{"formula": "Ba2RuZnN", "sg": "P4/mmm", "xc": "hybrid DFT (HSE06)", "density of states within about 0.4 eV of the Fermi level [states/eV per atom]": 0.459}